Al6AsP5 [P-4m2], +1.6% [001] uniaxial strain by HSE06 -> calculated E_gap 2.07 eV